First-principles data

SrPd2As2P2 in Immm
functional: OFR2
formation energy: -0.5 eV per atom

cotunnite-type MnF2 in Pnma
functional: r2SCAN
remark: not the ground state
formation energy: -2.8 eV per atom
expt.: MnF2 (P42/mnm): formation enthalpy = -190 kcal/mol (298 K)

PdSnSe₄ in P2₁/c
functional: HSE06
remark: doubtful: it includes the strain energy of another functional's geometry
formation energy: -0.2 eV per atom

PdNi₅ in P-3m1
functional: vdW-DF-C09
remark: doubtful: it includes the strain energy of another functional's geometry
formation energy: 0.1 eV per atom

RbAgI₂ in I-4m2
functional: SevenNet-0 (machine-learned potential)
formation energy: -1.0 eV per atom

HgZn₂Se₂Te in P3m1
functional: MS0
remark: doubtful: it includes the strain energy of another functional's geometry
formation energy: -0.4 eV per atom

Hf₃TaNb₂C₆ in C2/m
functional: r2SCAN
formation energy: -1.0 eV per atom

MnFe₁₁Pt₄Pd₂Ni₂ in I4mm
functional: PET-OMat-S (machine-learned potential)
formation energy: -0.1 eV per atom